Computed values

We ran DFT (r2SCAN) on Nb₅Ta₄Zr (P4/mmm) and found that its closest Ta–Nb contact distance is 2.83 Å and its closest Zr–Nb contact distance is 3.00 Å. When SrTl₂P₂O₆ (C2/m) is calculated with DFT (r2SCAN), the energy above hull (E_hull) is 43 meV atom⁻¹, the cohesion energy is 4.94 eV atom⁻¹, the ρ_calc is 5.94 g cm⁻³ and the formation energy per atom including spin-orbit coupling is -2.202 eV atom⁻¹.